crystal  space group  theory  formation energy [eV per atom]
LiAg2  P-3m1  r²SCAN+rVV10  -0.1
tetragonal Cd2GeS4  I-42m, No. 121  r²SCAN+rVV10  -0.6